Calculated properties

r2SCAN meta-GGA gives RbCuHfSeS₂(0 1 0) (Cmcm) an IP of 1.35 eV.
r2SCAN meta-GGA gives CuAlSn₂As₄(1 0 2) (I4̄2m) an IP of 4.96 eV.
r2SCAN meta-GGA gives LiVSiO₄(0 1 0) (Pnma) an IP of 4.36 eV.
r²SCAN+rVV10 gives α-LaS₂(1 0 0) an IP of 5.67 eV.
r²SCAN+rVV10 predicts that Ga₄Sb₃As(1 0 2) (I4̄2m) has an IP of 4.81 eV.
r²SCAN+rVV10 predicts that the (11-20) surface of MgAlSbSe (R3m) has an IP of 5.29 eV.
r2SCAN meta-GGA predicts that GeAs(2 0 1̄) (C2/m) has an IP of 5.45 eV.
r2SCAN meta-GGA gives the (001) surface of CsNaCa4SiAs2 (P2/m) an IP of 1.61 eV.
r2SCAN meta-GGA gives AgIn₅Hf₂(BO₃)₈(0001) (P6₃/m) an IP of 5.22 eV.
r2SCAN meta-GGA predicts that the (101) surface of NaPaO3 (Pnma) has an IP of 4.68 eV.
r²SCAN+rVV10 gives B₂SO₆(0 1 1) (P2₁/c) an IP of 8.51 eV.
r²SCAN+U predicts that GeMoO₄(1 0 1) (P2₁2₁2) has an IP of 6.17 eV.
r²SCAN+rVV10 predicts that CuAu₂TaTe₄(1 1 0) (Pma2) has an IP of 4.47 eV.
r²SCAN+rVV10 predicts that InSn₂Te₂I(0 1 0) (Cmcm) has an IP of 4.11 eV.
r2SCAN meta-GGA predicts that HfSnO₄(0 1 0) (Amm2) has an IP of 7.52 eV.
r2SCAN meta-GGA predicts that Cd₃BeS₄(1 0 2) (I4̄2m) has an IP of 6.38 eV.